Computed values

When Y2Ag2ZrSnS8 [C2/m, no. 12] is calculated with r²SCAN (remark: doubtful: the gap is so narrow that the bands may be inverted), the mean electron mass is 0.28 m_e. When Cu2PbTe3 (copper lead telluride) [Imm2, no. 44] is calculated with GGA-PBEsol, the bulk modulus is 50 GPa. When VTe2 (vanadium telluride) [P63mc, no. 186] is calculated with HSE, the net moment is 0.49 μB/atom. When La2Ir3CuGa4 intermetallic [P-4m2, no. 115] (biaxial ε∥ = -1%, (110) plane) is calculated with r²SCAN+SOC, the density of states within about 0.2 eV of the Fermi level is 0.673 states/eV per atom.